First-principles data

anatase TiO2 with 1 Sr for Ti and 1 O vacancy in 12 formula units (lowest arrangement found, stress-free) was studied in LDA (remark: the same calculation in r2SCAN+rVV10 missed its lab check; the rutile cell is probably only metastable; the rutile cell is partly reconstructed; the rutile cell can't hold a distortion that may lower it; the anatase cell is partly reconstructed; these methods wrongly put other TiO2 phases below rutile), where its total energy with respect to the rutile phase equals -31.6 meV per formula unit.

Within r2SCAN+rVV10, an anatase cell of 16 TiO₂ units with 3 V and 1 Li occupying Ti positions (lowest-energy config. found, stress σ = 0) (remark: this method missed its lab check; these methods wrongly put other TiO2 phases below rutile) is found to have a total energy with respect to the rutile phase of -2.9 meV per formula unit.